Computed values

Formula	Case	Theory	Remark	Thermodynamic threshold energy at 0 K [eV]
the gas-phase dissociative electron attachment e⁻ + As(NMe2)3 → As(NMe2)2⁻ + NMe2	-	PBE0-D3(BJ)//ωB97X-D3(BJ)	not checked against measurements	1.53
the gas-phase dissociative electron attachment e⁻ + InOI → InI + O⁻	-	PBE0-D3(BJ)//ωB97X-D3(BJ)	not checked against measurements	0.84
gas-phase dissociative ionization e⁻ + Ru(PhEt) → Ru + PhEt⁺ + 2 e⁻	PhEt: ethylbenzene	B2GP-PLYP-D3(BJ)//ωB97X-D3(BJ)	not checked against measurements; an atom's spin-orbit lowering may be too small	10.81
process HfHCl2(g) + e⁻ → HfCl2(g) + H⁺(g) + 2e⁻	-	ωB97M-V//ωB97X-D3(BJ)	not checked against measurements	16.37
HSCH⁺ + H + 2e⁻ channel in electron ionization of gaseous CH2SH	parent molecule: sulfanylmethyl radical	r²SCAN-D4//ωB97X-D3(BJ)	not checked against measurements	12.38
electron-induced ion-pair dissociation of gaseous As(CF3)2 into CF3⁻ and rearranged As(CF3)⁺	-	r²SCAN-D4//ωB97X-D3(BJ)	not checked against measurements	9.37
dissociation of an isolated SnCl2Br2 molecule into SnCl2Br and Br⁻ upon capture of a free electron	-	B2GP-PLYP-D3(BJ)//ωB97X-D3(BJ)	not checked against measurements	-0.26
the gas-phase dissociative ionization e⁻ + SiF3(NHtBu) → SiF2(NHtBu)⁺ + F + 2 e⁻	-	B2GP-PLYP-D3(BJ)//ωB97X-D3(BJ)	not checked against measurements	13.95